Simulation summary

HSE06@PBE run on (100)-oriented In2GaP3 surface in I-4m2, d_slab = 10.1 Å finished: E_vac − E_VBM = 5.55 eV
PBEsol run on (001)-oriented CdO surface in P4_2/mnm, d_slab = 7.2 Å finished: EA = 5.28 eV
PBE run on NbAl3, (100) film, about 8 Å thick, with W for the outermost Al finished: density of states within about 0.2 eV of the Fermi energy = 0.770 states/eV per atom
r2SCAN run on Ni2SiGe in Pmc21, (010) surface, 11.3 Å film finished: electron work function = 4.37 eV
optB88-vdW run on ordered GaTe0.5Se0.5 in P3m1, neutral Cu interstitial (Cu(i)), 48-atom simulation cell, with respect to the elemental phases (remark: doubtful: it includes the strain energy of another functional's geometry) finished: defect formation energy = 1.85 eV
PBEsol run on (110)-oriented Lu2Si2O7 surface in C2/m, d_slab = 15.8 Å finished: EA = 2.52 eV
PET-OMat-S (machine-learned potential) run on rhombohedral perovskite BiAlO3 finished: mean atomic volume = 11.4 Å³ per atom
PBE run on (10-10)-oriented ScAgGe surface in P-62m, d_slab = 9.8 Å finished: electron work function = 4.06 eV
PBE run on A15 Mo3Si in Pm-3n, Ga-for-Si substitution (Ga(Si)), substituted fraction x = 1/8 finished: lattice parameter along the a axis = 4.916 Å, average nearest-neighbor distance at the 12-coordinate dopant site = 2.768 Å, relative change in mean atomic volume = 0.437 %
PBEsol run on Li4Au2GaAs in R3m, neutral Ga vacancy defect (Vac(Ga)), supercell of 32 atoms finished: avg. 1NN radial relaxation around the defect (+ outward, − inward) = -0.142 Å, maximum host-atom displacement = 0.458 Å
WC run on NaLiZn3Te4 in P-43m finished: heat of formation = -0.47 eV/atom
r2SCAN run on Y2Tl5In in I4/mmm, neutral In vacancy defect (Vac(In)), 32-atom simulation cell, with respect to the elemental phases finished: defect formation energy = 0.72 eV